Calculated properties

| compound | case | functional | shortest distance from the molecule's Ge to the surface's Cl [Å] |
|---|---|---|---|
| Cl-passivated Si(100)-2×1 with each dimer atom bonded to one Cl | GeH4 adsorbed, 1.18 nm² cell | r²SCAN+rVV10 | 3.71 |